O2 adsorbed on Ru(10-11); rev-vdW-DF2 (remark: some starts fell apart, so it may be short-lived); change in zero-point energy upon adsorption: 0.03 eV; q_Bader(ads): -0.76 e; ΔWF on adsorption, 0.93 nm² per adsorbate: 0.34 eV; largest harmonic frequency of the adsorbed species: 638 cm^-1
atomic Cl adsorbed on Mo/Si-terminated tetragonal MoSi2(110); rev-vdW-DF2; change in zero-point energy upon adsorption: 0.03 eV; q_Bader(ads): -0.56 e; ΔWF on adsorption, 1.25 nm² per adsorbate: 0.41 eV; largest harmonic frequency of the adsorbed species: 274 cm^-1
CH₃C(CH₃)NH* on Mo(111); rev-vdW-DF2; change in zero-point energy upon adsorption: -0.03 eV; q_Bader(ads): -0.83 e; ΔWF on adsorption, 1.2 nm² per adsorbate: -0.46 eV; largest harmonic frequency of the adsorbed species: 3304 cm^-1